Compound, Space group, Case, Functional, Remark, Result
amorphous In-Ga-Zn oxide (In:Ga:Zn = 5:1:6), -, "O atom (bonded to 2 In and 1 Zn; 2.89 Å from the defect) at interstitial H (charge +1; as a hydroxyl; nearest metals Zn at 2.6 Å, In at 2.7 Å, In at 2.7 Å, In at 2.9 Å and Zn at 2.9 Å)", HSE06 on r2SCAN geometries, such values missed their lab check; a learned potential made the glass, quadrupole coupling C_Q of ¹⁷O 4.89 MHz
β-Si3N4, -, "Sb-on-N substitution (SbN), N site type: 3 × Si at mean 1.74 Å, spin polarization 1 μB at q = -3 and 0 μB at q = -4", HSE06 + one-dimensional multiphonon theory, "it has rearranged away from the named sites; one charge is never the lowest (negative U); an unsure charge correction; the repulsion is overstated; such values missed their lab check badly, and real capture can be far faster", direct multiphonon capture cross-section at 300 K (electron capture at charge -3) 1.5e-21 cm²; direct multiphonon capture cross-section at 150 K (electron capture at charge -3) 1.5e-23 cm²; direct multiphonon capture cross-section at 450 K (electron capture at charge -3) 1.2e-20 cm²; direct multiphonon capture coefficient at 300 K (electron capture at charge -3) 2e-14 cm³/s; activation energy of the capture cross-section near 300 K (electron capture at charge -3) 0.15 eV
self-trapped holes (a peroxide at charge +2) in amorphous InGaZnO4 of low density (5.53 g/cm³), -, "on atoms within a few Å of an O site at the top of the valence band, originally bonded to Ga at 1.83 Å, Zn at 1.90 Å, Zn at 1.91 Å", HSE06 (relaxed in HSE06), "a learned potential made the glass; not checked against measurements, and a related check on crystals missed; one site in one model", effective correlation energy U 0.04 eV
tetragonal (P42/nmc) ZrO2 with Cr on 18.8% of the cation sites and compensating vacancies on 4.69% of the O sites, -, "stress-free, one quasi-random Zr26Cr6O61 cell", LDA, "not checked against measurements; the tetragonal cell is distorted, and is tetragonal only on average; the gap is narrow, which makes responses unsure", mean optical permittivity 6.15
"initially bare anatase TiO2(101), after replacing 1.7 O per nm² by 2 F each", -, 1.16 nm² cell, r2SCAN+rVV10, -, highest occupied level of the slab (relative to vacuum) -8.47 eV; lowest unoccupied level of the slab (relative to vacuum) -5.71 eV
free pair of neutral niobium and platinum atoms, -, "head-on approach along the lowest potential curve found, at the stated c.m. energy", scalar-relativistic Hartree-Fock, "not checked against measurements; lacks spin-orbit coupling, which matters here", distance of closest approach (at 3 eV) 1.854 Å; distance of closest approach (at 10 eV) 1.650 Å; distance of closest approach (at 30 eV) 1.435 Å; distance of closest approach (at 100 eV) 1.186 Å
clean Mo(110) surface, -, "tetrakis(dimethylamido)hafnium adsorbed on a full inhibitor layer of bis(dimethylamino)dimethylsilane (bound by SiMe2(NMe2)2 → SiC6H17N2* + ½ H2; 2.0 per nm²), less one molecule per cell,, 1.54 nm² surface unit cell, gas-phase pressure of 10 Pa", transition-state theory on optB88-vdW//r2SCAN+rVV10, "not checked against measurements; the inhibitors move aside, over an unknown barrier; with estimated vibrations", "log10 of the equilibrium fractional coverage by the intact molecule, ignoring reactions (250 °C) -5.6"
O interstitial in an amorphous In-Zn mixed oxide (In:Zn = 5:1 by moles of metal), -, "charge 0, as a peroxide ion, with O bonded to In at 2.16 Å, In at 2.24 Å, and O bonded to In at 2.16 Å, In at 2.28 Å", r2SCAN, a learned potential made the glass, "O-O bond length 1.485 Å; highest harmonic wavenumber of the defect's atoms, with the host held 864 cm-1; mean Bader charge of that O -0.71 e"
"perovskite CaTiO3:Y,Al (4 Y_Ca + 4 Al_Ti per 8 f.u.)", -, "space group P1, single quasi-random configuration, relaxed stress-free cell, referred to pseudocubic axes a ≤ b ≤ c", PBEsol, "not checked against measurements; the perovskite cell's tilts and polarity may come from its cation order; the cell is polar, so this may be a frozen ferroelectric's response; includes local shifts around the defects", ionic polarization from formal charges 1.3 μC/cm²
β-Ga2O3, "C2/m, No. 12", interstitial Ni (Ni_i), r2SCAN with HSE06 band edges, a lower state may be missing; less sure for a partly filled d or f shell; the host's gap may be too narrow, transition level above valence band (+2/+1) 2.49 eV; transition level below conduction band (+2/+1) 1.71 eV; transition level above valence band (+1/0) 3.51 eV; transition level below conduction band (+1/0) 0.68 eV
ZB GaAs, -, "pair made of interstitial H and interstitial H (H_i–H_i), charge 0, Cs but nearly D2d symmetry, local vibrational mode: the 3rd highest of 4, mainly a rattling of the whole H2 molecule", PBEsol at r2SCAN's lattice, -, "harmonic wavenumber (64-site cell, one k-point) 694 cm-1"
H/Si(001)-(2×1), -, "reaction SiH3(g) + H* → SiH4(g) (abstraction by a radical) at a surface Ge atom next to Ge, 2.36 nm² surface cell", transition-state theory on HSE06-D3(BJ)//r2SCAN+rVV10 with a CCSD(T) cluster correction, r2SCAN+rVV10 missed its lab check on barriers, "log10 of the rate of crossing the barrier in s⁻¹ (from the gas at 1 Torr, per free site, 400 °C) 2.6; log10 of the rate of crossing the barrier in s⁻¹ (from the gas at 1 Torr, per free site, 600 °C) 2.9; log10 of the rate of crossing the barrier in s⁻¹ (from the gas at 1 Torr, per free site, 800 °C) 3.2; log10 of the rate of crossing the barrier in s⁻¹ (from the gas at 1 Torr, per free site, 1000 °C) 3.4; log10 of the rate constant of crossing the barrier in s⁻¹ (from the adsorbed state, 400 °C) 10.1; log10 of the rate constant of crossing the barrier in s⁻¹ (from the adsorbed state, 600 °C) 10.7"